Compound  Space group  Case  Theory  Remark  Result  lab value
alpha-NiS  P6_3/mmc  Cu_Ni center, 16.7% Cu  DFT (LDA)  -  density of states within about 0.4 eV of the Fermi level 0.649 states/eV per atom  -
cobalt nickel silicide (CoNiSi4)  R-3m  In_Si center (10-fold site), 1 in 16  RPBE  -  density of states within about 0.4 eV of the Fermi level 0.251 states/eV per atom  -
SnPb3S4  Pm-3m  -  DFT-PBE  doubtful: the cell and its end members may not have kept one structure  energy of mixing from PbS and SnS in the Fm-3m structure 5.181 meV/atom  -
C  Fd-3m  -  DFT (LDA)  -  bulk modulus 469 GPa  bulk modulus = 442 GPa (cubic, 298 K)